First-principles data

At the r2SCAN+rVV10 level, fcc Cs(111) shows a surface energy γ of 0.09 J m⁻².
According to r²SCAN, the thallium beryllium chloride Tl2BeCl4 [Pnma, No. 62] has a net magnetization of 0.00 μB per atom.
According to VASP (PBEsol with hybrid band edges), WSe2 with a WS2 content of 20% and tantalum doping of 10^20.61 cm⁻³, for a growth temperature of 1100 °C and an anion share of 0.8 (remark: an upper limit) has a log10(compensating charge concentration [cm^-3]) of 12.
At the HSE06, with the vacuum from r2SCAN+rVV10 level, the (001) surface of ThOTe [P4/nmm] shows an ionisation potential at the HSE06 level of 5.73 eV and an E_vac − EC (HSE06) of 4.84 eV.